Calculated properties

Q: What does r2SCAN+rVV10 give for the reaction Ru(EtCp)2 → Ru(EtCp)* + EtCp* (Ru(EtCp)2 = bis(ethylcyclopentadienyl)ruthenium) on Mo(110), with half a layer of O in threefold hollows (2×1) (1.12 nm² cell) (remark: crowded by its periodic images)?
A: The smallest of the 5 scissile ruthenium–carbon bond distances at the transition state is 2.75 Å, the longest ruthenium–carbon distance in the transition state among the 5 such bonds broken in the reaction is 4.50 Å and the TS imaginary frequency (lower bound) is 63 cm-1.

Task: estimate the r2SCAN+rVV10 result for the reaction Ru(tmm)(CO)3 → Ru(tmm)(CO)2* + CO* (Ru(tmm)(CO)3 = tricarbonyl(trimethylenemethane)ruthenium) on bare NiAl(110) surface (surface cell area 0.92 nm²).
Answer: Ru–C separation at the saddle point for the bond that breaks 2.51 Å and TS imaginary frequency (lower bound) 105 cm-1